{"compound": "intermetallic Ba6Rh2PtAu", "space_group": "R3, #146", "method": "DFT-r2SCAN", "nearest neighbours (Ba–Rh) [Å]": 3.00, "nearest neighbours (Ba–Pt) [Å]": 3.14, "nearest neighbours (Ba–Au) [Å]": 3.29}
{"compound": "Cu2MnCr3O8", "space_group": "R-3m", "method": "r²SCAN+U", "nearest neighbours (Mn–O) [Å]": 1.93, "nearest neighbours (Cu–O) [Å]": 1.95, "nearest neighbours (Cr–O) [Å]": 1.98}
{"compound": "Na2LiVBr6 (sodium lithium vanadium bromide)", "space_group": "R3, #146", "method": "r²SCAN+U+rVV10", "nearest neighbours (V–Br) [Å]": 2.55, "nearest neighbours (Li–Br) [Å]": 2.65, "nearest neighbours (Na–Br) [Å]": 2.86}
{"compound": "Pr2(C2O4)3·6H2O", "space_group": "P-1, #2", "method": "r²SCAN+rVV10", "nearest neighbours (H–O) [Å]": 0.97, "nearest neighbours (C–O) [Å]": 1.25, "nearest neighbours (Pr–O) [Å]": 2.47}
{"compound": "C7H12Cl3CuNO", "space_group": "P-1, #2", "method": "r²SCAN+rVV10", "nearest neighbours (H–O) [Å]": 0.98, "nearest neighbours (N–H) [Å]": 1.03, "nearest neighbours (H–C) [Å]": 1.08, "nearest neighbours (N–C) [Å]": 1.34, "nearest neighbours (C–C) [Å]": 1.37, "nearest neighbours (Cu–O) [Å]": 1.97}
{"compound": "intermetallic Au7Al3", "space_group": "P63mc, #186", "method": "DFT-r2SCAN", "nearest neighbours (Au–Al) [Å]": 2.58}
{"compound": "Ac2Mn2O3Se2", "space_group": "I4/mmm, #139", "method": "DFT-r2SCAN", "nearest neighbours (Mn–O) [Å]": 2.09, "nearest neighbours (Ac–O) [Å]": 2.46, "nearest neighbours (Mn–Se) [Å]": 2.80}
{"compound": "La2Mn2C3 (lanthanum manganese carbide)", "space_group": "C2/m, #12", "method": "DFT-r2SCAN", "nearest neighbours (Mn–C) [Å]": 1.86, "nearest neighbours (La–C) [Å]": 2.58}
{"compound": "intermetallic LaScAl2", "space_group": "P4/mmm, #123", "method": "DFT-r2SCAN", "nearest neighbours (Sc–Al) [Å]": 2.94, "nearest neighbours (La–Al) [Å]": 3.32}
{"compound": "BaCo2Ge2 (barium cobalt germanide)", "space_group": "I4/mmm, #139", "method": "DFT-r2SCAN", "nearest neighbours (Co–Ge) [Å]": 2.34, "nearest neighbours (Ba–Ge) [Å]": 3.45}
{"compound": "La8NTe3S3", "space_group": "R-3m, #166", "method": "r²SCAN+rVV10", "nearest neighbours (La–N) [Å]": 2.63, "nearest neighbours (La–S) [Å]": 2.88, "nearest neighbours (La–Te) [Å]": 3.22}
{"compound": "ordered Cs0.5Rb1.5TlF3", "space_group": "C2/m, #12", "method": "DFT-r2SCAN", "nearest neighbours (Tl–F) [Å]": 2.66, "nearest neighbours (Rb–F) [Å]": 2.73, "nearest neighbours (Cs–F) [Å]": 2.93}